{"formula": "intermetallic NbTa2W3", "sg": "P-3m1, No. 164", "xc": "DFT-LDA", "calculated electronic band gap [eV]": 0.00}